According to r²SCAN, Ti4CN3 [P2/m] has a volume of 9.7 Å³/atom. According to HSE06, CaAg2Sn [Fm-3m] has an E_f of -0.35 eV/atom. At the r²SCAN level, HgZn3Te4 [P-43m] (remark: doubtful: two programs disagree under PBEsol) shows an average ε∞ of 8.971 and a static refractive index n(0) averaged over directions of 2.995. According to r²SCAN, Cr4Zn [I4/m] has a DOS within ~0.2 eV of EF of 0.764 states/eV per atom. At the PET-MAD-S 1.6 (machine-learned potential) level, Ga4N3P [P3m1] shows a lowest optical-branch frequency at the BZ center (negative for an imaginary mode) of 79.57 cm^-1. At the HSE06 level, Ba3Sr3P3ICl2 [Cm] ((001) plane strained biaxially by -3.6%) shows a maximum first-shell Cl–neighbour separation r_max of 3.520 Å and an ε⊥ (normal to the (001) plane) of 2.957 %. According to sX-LDA, ordered Cd0.25Zn0.5Hg0.25Se0.25Te0.75 [Cm] has a calculated bandgap of 0.92 eV. At the PBEsol level, eta-AuSn4 [Ccce] (uniaxial strain ∥ [100]: +0.8%) shows a DOS within ~0.2 eV of EF of 0.449 states/eV per atom, an E(ε) − E(0) of 0.212 meV/atom and a uniaxial stress σ (positive in tension) of 0.377 GPa. According to rVV10, ordered CdS0.5Te0.5 [Pmn2_1] (remark: doubtful: the gap is so narrow that the bands may be crossed or inverted) has a calculated bandgap of 0.08 eV. According to PET-OMat-S (machine-learned potential), potassium hexafluoroarsenate [R-3] (ε = +3% along [0001], all other strain components zero) has an E(ε) − E(0) of 1.200 meV/atom and a uniaxial stress σ (positive in tension) of 0.765 GPa. At the r²SCAN level, YFeC [P4/nmm] shows a calculated bandgap of 0.00 eV. At the PBEsol level, ordered Mg0.25Cd0.75S [R3m] ((10-10) plane strained biaxially by -3%) shows an E(ε) − E(0) of 10.95 meV/atom and a mean in-plane stress σ∥ (positive = tensile) of -2.394 GPa. At the WC level, CrAs2 [P-6m2] shows an elastic stiffness constant C44 of 58.12 GPa, a polycrystalline Poisson's ratio ν (Hill average) of 0.297, an aggregate compressional wave velocity VP of 5.195 km/s, a shear sound speed (polycrystalline) of 2.792 km/s and a Debye temperature derived from elastic moduli of 361.9 K. At the HSE06 level, LiZn2InSe4 [I-42m] shows a calculated minimum direct band gap of 2.433 eV. According to r²SCAN, In3Al2AsSb4 [R3m] (remark: doubtful: the gap is so narrow that the bands may be crossed or inverted) has a calculated minimum direct band gap of 0.076 eV. According to LDA, ordered Cd0.8Hg0.2O [I4/m] has an elastic stiffness constant C33 of 253.2 GPa, an elastic stiffness constant C44 of 43.99 GPa, a polycrystalline Poisson's ratio ν (Hill average) of 0.358, an aggregate compressional wave velocity VP of 4.918 km/s, a shear sound speed (polycrystalline) of 2.312 km/s and a Debye temperature derived from elastic moduli of 331.2 K.